When an O atom (bonded to 3 In and 1 Ga at 1.86 to 2.40 Å) in amorphous In-Ga-Zn-O (In:Ga:Zn = 4:2:3) (pristine structure from quench run 2) is calculated with HSE06 on r2SCAN geometries (remark: such values missed their lab check; a learned potential made the glass), the ¹⁷O QCC (C_Q) is 2.86 MHz.

When an O atom (bonded to 3 In at 2.06 to 2.10 Å) in melt-quenched amorphous InGaZnO$_{4}$ (quench rate 3 K/ps) (pristine structure from quench run 7) is calculated with HSE06 on r2SCAN geometries (remark: such values missed their lab check; a learned potential made the glass), the ¹⁷O QCC (C_Q) is 4.96 MHz.

When gaseous WOCl4(C2H4) (name: tetrachloro(ethylene)oxotungsten) is calculated with ωB97M-V//ωB97X-D3(BJ) (remark: not checked against measurements), the vertical IP is 10.65 eV, the ionization energy (adiabatic, cation rearranged) is 9.44 eV, the EA (vertical) is 3.45 eV, the EA (adiabatic) is 3.75 eV and the anion vertical electron detachment energy (VEDE) is 3.95 eV.

When gaseous IrMeF (name: fluoro(methyl)iridium) is calculated with ωB97X-D3(BJ) (remark: a ground state's spin is unsure), the E$_{ZPE}$ is 0.982 eV, the lowest harmonic frequency is 151 cm^-1 and the maximum harmonic wavenumber ν̃_max is 3158 cm^-1.

We ran r2SCAN+rVV10 on the reaction Si-H + HF → Si-F + H2 of one molecule with one Si-H bond in amorphous hydrogenated silicon-rich nitride (SiN:H) with 13 atomic percent hydrogen (simulation cell Si$_{52}$N$_{56}$H$_{16}$) (single site chosen for low product energy, bond length: 1.49 Å, attacked Si coordination: 1 H + 3 N, leaving H coordination: 1 Si) (remark: not checked against measurements; the glass is a bond-switching model) and found that its pre-reactive complex energy relative to the separated reactants (free molecule and empty glass) is -0.24 eV.

We ran optB88-vdW//rev-vdW-DF2 on Cu(hfac)2 adsorbed on Al-terminated θ-CuAl2(001) precovered with 1.1 hfac per nm² (1.83 nm² cell, hfac: hexafluoroacetylacetonate) (remark: the same calculation in rev-vdW-DF2 missed its lab check on clean surfaces; the surface itself rearranges; the layer rearranges into a higher form than its reference, and a lower one may exist; it may split as it lands) and found that its change in adsorption energy relative to the clean surface (positive = weaker binding) is 0.24 eV.

When an H atom (neighbours Ga at 1.65 Å (which has 4 O), In at 2.04 Å (5 O); nearest O at 2.53 and 2.54 Å) at an O vacancy holding one H (charge 0; as H on metal; the missing O was bonded to 1 In and 3 Ga; nearest metals Ga at 1.9 Å, Ga at 2.1 Å, In at 2.3 Å, Ga at 2.3 Å and In at 3.5 Å) in non-crystalline In-Ga oxide of metal composition In:Ga = 1:5 is calculated with r2SCAN (remark: not checked against measurements; a learned potential made the glass; it may ionize in a larger cell; this form is never the stable one in HSE06), the isotropic part of the ¹H hyperfine tensor is 55.4 MHz, the ¹H A-tensor principal value (smallest by absolute value) is 52.2 MHz, the principal ¹H hyperfine coupling constant of intermediate magnitude is 53.7 MHz and the largest-magnitude eigenvalue of the ¹H hyperfine matrix is 60.4 MHz.

We ran RPBE ΔSCF on r2SCAN+rVV10 geometries on an N atom (bonded to N and C, and to Al of the surface) of intact adsorbed benzotriazole on pristine NiAl (110) facet (surface coverage 1.08 nm⁻²) (remark: its lab check passed, but had no case like this) and found that its binding energy of the N 1s photoemission line (zero at the Fermi level, calibrated using one measured line) is 399.48 eV.

When intact adsorbed HexSH on bare TiN(100) (coverage 0.86 per nm²) is calculated with r2SCAN on r2SCAN+rVV10 geometries, the post-adsorption work function φ is 2.20 eV.

When the gas-phase dissociative ionization e⁻ + CHF2CF2 → CHF2⁺ + CF2 + 2 e⁻ (parent molecule: 1,1,2,2-tetrafluoroethyl radical) is calculated with CCSD(T)//ωB97X-D3(BJ) (remark: not checked against measurements), the thermodynamic energy threshold E$_{thr}$ at 0 K is 10.94 eV.

When oxygen-vacancy–nitrogen complex near the interface of an amorphous Al$_{2}$O$_{3}$ film on amorphous InGaZn$_{4}$O$_{7}$ (distance from interface 1 into the amorphous InGaZn$_{4}$O$_{7}$: 6.4 Å) is calculated with HSE06 (remark: one site in one model; includes a wider rearrangement of the stack; this method missed its lab check), the (+3/+2) charge transition level above the VBM of amorphous InGaZn$_{4}$O$_{7}$ is 1.21 eV and the (+2/+1) charge transition level above the VBM of amorphous InGaZn$_{4}$O$_{7}$ is 1.47 eV.

We ran one-shot HSE06 on r2SCAN+rVV10 orbitals and geometries on a free-standing (111) film of 4 cation layers cut from polar orthorhombic (Pca21) Hf0.5Zr0.5O2 (polar axis c, Hf and Zr in alternate planes, with 1 × (OH⁻ added on the positive face and H⁺ added on the negative face) per 45 Å² cell) (remark: this method missed its lab check; sensitive to the arrangement of H; the k-mesh can miss a band edge) and found that its ionization energy (IE) from the bulk VBM at the face with positive polarization charge is 7.72 eV and its E$_{vac}$ − E$_{VBM}$(bulk) at the negative polar surface is 7.25 eV.